First-principles data

1. Ni(CO)4 adsorbed on (110)-oriented NiAl with Al/Ni termination after predeposition of 22.4 Ni atoms/nm², slab area 0.94 × 10⁻¹⁴ cm² per cell: rev-vdW-DF2 (remark: this method missed its lab check on clean surfaces; the surface itself rearranges; an adsorbed state may be short-lived; it may split as it lands; it binds differently on the clean surface) change in adsorption energy from the clean surface (positive if weaker) -2.20 eV
2. gas-phase dissociative electron attachment e⁻ + TaCl3(OMe) → TaCl2(OMe)⁻ + Cl: B2GP-PLYP-D3(BJ)//ωB97X-D3(BJ) (remark: not checked against measurements) thermochemical threshold energy at 0 K 3.52 eV
3. gaseous SiMe2(SMe)⁻, singlet, anion of: (methanethiolato)dimethylsilicon: ωB97X-D3(BJ) Hirshfeld charge on the Si atom -0.15 e, Hirshfeld charge on each methyl ligand -0.25 e, Hirshfeld charge on the methanethiolato ligand -0.34 e
4. gaseous SiH2MeCl⁺, doublet, cation of: chloro(methyl)silane: ωB97X-D3(BJ) Si-H distance (center to ligand) 1.469 Å, Si-C distance 2.194 Å, Si-Cl distance 1.978 Å, C-Si-Cl angle 101 degrees, C-Si-H angle 98 degrees, Cl-Si-H angle 116 degrees
5. W lattice-matched in-plane to an Ag(100) substrate: rev-vdW-DF2 (remark: the same calculation in r2SCAN+rVV10 missed its lab check on wetting; a layer relaxed to another structure in this method) energy per atom to add monolayer 3 from the unstrained bulk metal 0.65 eV
6. N2/Rh(211): rev-vdW-DF2 shortest bond from adsorbate N to surface Rh 1.94 Å, N-N bond length within the adsorbate 1.12 Å
7. clean (0001) facet of Ru, reaction Hf(NMe2)4 → C8H23HfN4* + H* (by C-H scission; Hf(NMe2)4 = tetrakis(dimethylamido)hafnium) at a full inhibitor layer of hexanethiol (bound by HexSH → C6H13S* + ½ H2; 5.7 per nm²), less one molecule per cell,, lateral cell area 1.57 nm², under 10 Pa of gas: transition-state theory on r2SCAN+rVV10 (remark: not checked against measurements; from a constrained structure, not a true saddle; the final products' energy is unknown; with estimated vibrations) log10 of the net rate per site in s⁻¹, ignoring competing reactions (150 °C) -41.6, log10 of the net rate per site in s⁻¹, ignoring competing reactions (250 °C) -34.9, log10 of the net rate per site in s⁻¹, ignoring competing reactions (350 °C) -30.4
8. tetragonal (P42/nmc) Hf0.5Zr0.5O2 co-doped with 12.5 at.% Lu and 12.5 at.% Nb (cation basis), σ = 0, single SQS configuration, Hf12Zr12Lu4Nb4O64: HSE06 on r2SCAN+rVV10 geometries (remark: not checked against measurements) calculated band gap (counting any defect levels) 4.75 eV
9. gas-phase reaction SiF3(NHiPr) → SiHF3 + HN=CMe2: CCSD(T)//PBE0-D3(BJ) (remark: not checked against measurements) reaction enthalpy at 298 K 153.8 kJ/mol
10. indium(III) arsenide [F-43m], tensile loading in the [111] direction, uniaxial stress state: HSE06 on r2SCAN geometries (remark: the same calculation in r2SCAN missed its lab check) ideal tensile strength (estimated at r2SCAN's peak strain) 10.4 GPa
11. Ia-3 phase of In2O3 in which niobium substitutes for 6.25% of the indium atoms (1.9×10²¹ dopants per cm³), neutral dopant in a periodic supercell, site coordinated by 6 O, undoped r2SCAN lattice parameters, site symmetry 2, without SOC: TASK on r2SCAN geometries (remark: not checked against measurements; another form is close in energy, and other methods may prefer it; the mass is rough, as the band is strongly mixed) band velocity relative to the undoped band's (corrected for the array's band folding, at the Fermi surface) 0.79
12. gaseous WF3, name: tungsten trifluoride: binary-encounter-Bethe (BEB) theory on Hartree-Fock orbitals with an ωB97M-V threshold (remark: not checked against measurements; Hartree-Fock's electronic state may differ from DFT's; a ground state's spin is unsure) total electron-impact ionization cross section at 10 eV 0.171 Å², total electron-impact ionization cross section at 12 eV 0.552 Å², total electron-impact ionization cross section at 15 eV 1.05 Å², total electron-impact ionization cross section at 20 eV 1.98 Å², total electron-impact ionization cross section at 30 eV 4.17 Å², total electron-impact ionization cross section at 50 eV 6.29 Å²
13. perovskite-phase SrSnO3, epitaxial (110) film, 0% in-plane biaxial strain, P-1 symmetry: GGA-PBEsol (remark: not checked against measurements; functionals give different space groups) calculated band gap 2.01 eV
14. MoF6 on H/Mo(110) at an H precoverage of 5.3 atoms/nm², slab area 1.12 × 10⁻¹⁴ cm² per cell: r2SCAN+rVV10//rev-vdW-DF2 (remark: the same calculation in rev-vdW-DF2 missed its lab check on clean surfaces) adsorption energy (negative if bound) -3.34 eV, change in adsorption energy from the clean surface (positive if weaker) 0.03 eV
15. SnO2:As (P42/mnm, 6.25% of the Sn sublattice, [As] = 1.7×10²¹ cm⁻³), neutral dopants on a regular lattice, r2SCAN cell of the dopant-free crystal, SOC off: r²SCAN (remark: not checked against measurements) shift on doping of the lowest level into which the conduction band edge splits -0.494 eV, spectral weight of the lowest level into which the conduction band edge splits 87 %, shift on doping of the second-lowest level into which the conduction band edge splits 2.058 eV, spectral weight of the second-lowest level into which the conduction band edge splits 11 %
16. hydroxylated anatase TiO2(001), with 4.7 terminal OH per nm², etch step HF(g) → F (on 1 Ti) + H (on 1 O) (HF splitting its H-F bond, starting over Ti and O), 1.28 nm² cell: r2SCAN+rVV10 F-H distance at the transition state (a bond that the reaction breaks) 1.16 Å, lower bound on the transition state's imaginary frequency 542 cm-1
17. germanium (100) surface (2×1) whose dimers each carry one hydrogen atom and one OH group, with all the groups on the same side of the row, C atom (in C9H24HfN3; bonded to 3 H and N; one of 3 alike) of the adsorbed product of the step O-H* + Hf(NEtMe)4 → O-Hf(NEtMe)3* + HNEtMe, adsorbate coverage of 0.78 per nm²: PBEsol ΔSCF on r2SCAN+rVV10 geometries (remark: not checked against measurements; the product may have lower forms) core-level C 1s binding-energy shift (relative to C bonded to 3 H and N in gaseous Hf(NEtMe)4) -0.30 eV
18. diamond(100)(2×1) + 1.0 O/nm², adsorbed on the bare symmetric-dimer surface, periodic surface cell, 1.01 nm² in area: RPBE//r2SCAN+rVV10 (remark: r2SCAN+rVV10 missed its lab check on level shifts; r2SCAN+rVV10's magnetism here may be an artefact) shift of the vacuum level from the unmodified surface (against the potential deep in the slab) 0.10 eV
19. wurtzite GaN with La on 8.33% of the cation sites, (0001) film at +1% biaxial strain, one quasi-random Ga44La4N48 cell: GGA-PBEsol (remark: not checked against measurements) longitudinal sound speed along c at open circuit 7.17 km/s
20. SiO2 in non-crystalline form, one H2O molecule: r2SCAN+rVV10 (remark: not checked against measurements; a learned potential made the glass) solution energy at the lowest site (from the free gas, negative if bound, median over 5 cells) -0.53 eV, solution energy at the lowest site with zero-point energy (from the free gas, negative if bound, median over 5 cells) -0.42 eV
21. an isolated pair of neutral Sc and Hf atoms, lowest electronic state found, spin-unrestricted: scalar-relativistic PBE0 (remark: unlike r2SCAN's) net number of unpaired spins (0.8 Å apart) 1
22. cadmium(II) sulfide [P63mc], IDB* inversion domain boundary on (10-10), 3% out-of-plane tensile strain, with work against the resulting constant stress counted in the energy, periodic array with 30 Å spacing: r²SCAN (remark: not checked against measurements; a shift away from the gap comes only from the repetition) calculated band gap narrowing -0.007 eV, valence band edge relative to the perfect crystal's 0.007 eV, conduction band edge relative to the perfect crystal's 0.014 eV
23. hydroxylated α-Al2O3(0001), with 5.1 terminal OH and 5.1 bridging OH per nm²: PBEsol ΔSCF on r2SCAN+rVV10 geometries core-level O 1s binding energy (interior line, about 6 Å deep, from the vacuum level, calibrated to one measured line) 536.51 eV
24. a single Cu adatom at an A step (with a square microfacet), with Si in every second site of its edge, of Cu(111): transition-state theory on RPBE with r2SCAN+rVV10's prefactor (remark: the same calculation in r2SCAN+rVV10 missed its lab check on barriers; the added element's arrangement is assumed; only a scale, as the barrier is under 3 kT) rate per path of descending the step by a hop (400 °C) 1.3e+11 s⁻¹